DyO6RuSr2 (space group C2/m, #12), (11-1) face by band alignment (HSE06, as a correction to r2SCAN+rVV10) (remark: from the mean of two faces 1.0 eV apart; about 1.5 eV more on a face of like energy; 4f levels left out) -> barrier for holes from InP by HSE06 at the most stable face -0.41 eV